DFT results

When the fluorine-terminated (111) diamond surface is calculated with PBEsol, the energy change upon grafting is 1.27 eV per site.
When Si(111) terminated with 2/3 H and 1/3 I under +0.5% strain is calculated with VASP (PBE), the energy change upon grafting is -0.247 eV per site and the E_vac − E_CBM is 4.45 eV.
We ran our DFT code (LDA) on the +2.5% strained C-terminated 3C-SiC(111) surface functionalized with ⅔ NC and ⅓ P and found that its energy change upon grafting is 0.420 eV per site, its E_vac − E_VBM is 10.0 eV and its E_vac − E_CBM is 8.84 eV.